{"compound": "γ-InSe", "system": "interstitial Co (Co_i)", "method": "HSE06", "remark": "a lower state may be missing; a charge may not be stable; a further charge may be stable; this method missed its lab check", "upper limit of the stable charge-state range [e]": 2}
{"compound": "InAl3P4", "space_group": "P-43m", "system": "Se on P's site, an ordered alloy", "method": "DD-RSH-CAM", "remark": "a further charge may be stable; this method missed its lab check", "upper limit of the stable charge-state range [e]": 1, "lowest thermodynamically stable charge state [e]": 0.00}
{"compound": "cristobalite-like GeSe2", "space_group": "I-42d, no. 122", "system": "Pb dopant on a Ge site (Pb_Ge)", "method": "r2SCAN+rVV10 with HSE06 band edges", "remark": "a further charge may be stable", "upper limit of the stable charge-state range [e]": 0.00, "lowest thermodynamically stable charge state [e]": -2}
{"compound": "ScAl7N8", "space_group": "Cm, no. 8", "system": "Nb dopant on an Al site (Nb_Al), an ordered alloy, on the 2a site with 4 N neighbours at a mean 1.91 Å", "method": "DD-RSH-CAM", "upper limit of the stable charge-state range [e]": 2}
{"compound": "α-GeSe", "system": "Sc dopant on a Ge site (Sc_Ge)", "method": "HSE06", "remark": "this method missed its lab check", "upper limit of the stable charge-state range [e]": 1}
{"compound": "YAl3N4", "space_group": "Cm, no. 8", "system": "vanadium dopant on an Al site, an ordered alloy, on the 2a site with 4 N neighbours at a mean 1.95 Å", "method": "DD-RSH-CAM", "remark": "this method missed its lab check", "upper limit of the stable charge-state range [e]": 2, "lowest thermodynamically stable charge state [e]": -1}
{"compound": "zincblende AlP", "space_group": "F-43m, no. 216", "system": "B dopant on a P site (B_P)", "method": "r2SCAN with HSE06 band edges", "upper limit of the stable charge-state range [e]": 1}
{"compound": "zircon-type HfSiO4", "system": "Ru dopant on a Si site (Ru_Si)", "method": "DD-RSH-CAM", "remark": "a further charge may be stable; the carriers may be the host's own; a charge may not be stable", "upper limit of the stable charge-state range [e]": 3}
{"compound": "galena (PbS)", "space_group": "Fm-3m, no. 225", "system": "B dopant on a Pb site (B_Pb)", "method": "r2SCAN+rVV10 with HSE06 band edges", "remark": "this method missed its lab check", "upper limit of the stable charge-state range [e]": 1, "lowest thermodynamically stable charge state [e]": 0.00}
{"compound": "HfZrO4", "space_group": "P21, no. 4", "system": "interstitial F (F_i), an ordered alloy", "method": "DD-RSH-CAM", "remark": "a lower state may be missing; the guest may have taken a host atom's site; the carriers may be the host's own; a charge may not be stable; a further charge may be stable; this method missed its lab check", "upper limit of the stable charge-state range [e]": 2}
{"compound": "Zn4SeS3", "space_group": "P-43m, no. 215", "system": "Pb dopant on a Zn site (Pb_Zn), an ordered alloy", "method": "HSE06", "upper limit of the stable charge-state range [e]": 2, "lowest thermodynamically stable charge state [e]": 0.00}
{"compound": "wurtzite ZnO", "space_group": "P63mc, no. 186", "system": "Ru dopant on a Zn site (Ru_Zn)", "method": "DD-RSH-CAM", "upper limit of the stable charge-state range [e]": 3, "lowest thermodynamically stable charge state [e]": 0.00}
{"compound": "Al2SbAs", "space_group": "P-4m2, no. 115", "system": "interstitial P (P_i), an ordered alloy", "method": "DD-RSH-CAM", "remark": "a lower state may be missing; this method missed its lab check", "upper limit of the stable charge-state range [e]": 1, "lowest thermodynamically stable charge state [e]": -1}
{"compound": "rhombohedral LaAlO3", "space_group": "R-3c", "system": "Ge on La's site", "method": "DD-RSH-CAM", "remark": "this method missed its lab check", "upper limit of the stable charge-state range [e]": 1, "lowest thermodynamically stable charge state [e]": -1}
{"compound": "sphalerite ZnTe", "system": "B dopant on a Te site (B_Te)", "method": "HSE06", "remark": "a charge may not be stable", "upper limit of the stable charge-state range [e]": 1}
{"compound": "Al4Sb3As", "space_group": "P-43m, no. 215", "system": "Se dopant on a Sb site (Se_Sb), an ordered alloy", "method": "HSE06", "remark": "this method missed its lab check", "upper limit of the stable charge-state range [e]": 1, "lowest thermodynamically stable charge state [e]": 0.00}
{"compound": "rhombohedral Bi2Se3", "system": "Pt dopant on a Bi site (Pt_Bi)", "method": "HSE06", "remark": "a further charge may be stable; this method missed its lab check", "upper limit of the stable charge-state range [e]": 1, "lowest thermodynamically stable charge state [e]": -1}
{"compound": "MgAl2O4 spinel", "space_group": "Fd-3m, no. 227", "system": "interstitial Zn (Zn_i)", "method": "DD-RSH-CAM", "remark": "a lower state may be missing; this method missed its lab check", "upper limit of the stable charge-state range [e]": 2, "lowest thermodynamically stable charge state [e]": -2}
{"compound": "rhombohedral Bi2Te3", "system": "interstitial N (N_i)", "method": "DD-RSH-CAM", "remark": "a lower state may be missing; this method missed its lab check", "upper limit of the stable charge-state range [e]": 0.00, "lowest thermodynamically stable charge state [e]": -1}
{"compound": "wurtzite CdSe", "system": "interstitial Pt (Pt_i)", "method": "r2SCAN+rVV10 with HSE06 band edges", "remark": "a lower state may be missing; a further charge may be stable; a charge may not be stable", "upper limit of the stable charge-state range [e]": 2}
{"compound": "orthorhombic Sb2Se3", "system": "Li dopant on a Sb site (Li_Sb), on the 4c site with 6 Se neighbours at a mean 2.95 Å", "method": "HSE06", "remark": "a further charge may be stable", "upper limit of the stable charge-state range [e]": 0.00, "lowest thermodynamically stable charge state [e]": -2}
{"compound": "stibnite Sb2S3", "system": "interstitial Cu (Cu_i)", "method": "HSE06", "remark": "a lower state may be missing; a charge may not be stable; this method missed its lab check", "upper limit of the stable charge-state range [e]": 3, "lowest thermodynamically stable charge state [e]": -3}
{"compound": "Zn2SnO4", "space_group": "P4122, no. 91", "system": "Ga dopant on a Sn site (Ga_Sn)", "method": "r2SCAN with HSE06 band edges", "remark": "a further charge may be stable; this method missed its lab check", "upper limit of the stable charge-state range [e]": 1, "lowest thermodynamically stable charge state [e]": -1}
{"compound": "α-NbO2", "space_group": "I41/a, no. 88", "system": "C dopant on an O site (C_O), on the 16f site with 3 Nb neighbours at a mean 2.04 Å", "method": "DD-RSH-CAM", "remark": "a further charge may be stable; a lower state may be missing", "upper limit of the stable charge-state range [e]": 0.00, "lowest thermodynamically stable charge state [e]": -2}